Calculated properties

A surface Mo atom (bonded to 2 O and 10 Mo, and to C of the adsorbate; 1.0 Å below the adsorbate-free surface's top heavy atom; one of 2 alike) beside intact adsorbed CoCp(CO)2 on Mo(110) with one threefold-site O atom per two top-layer Mo atoms (2×1 periodicity) (at a coverage of 0.89/nm²) was studied in r2SCAN on r2SCAN+rVV10 geometries, where its ground-state QTAIM charge of Mo equals 0.72 e, its Mo Bader charge (core-hole state, incl. hole charge) equals 0.27 e and its full span of initial-state Mo 3d5/2 XPS shifts within the set of like atoms (highest − lowest) equals 0.13 eV.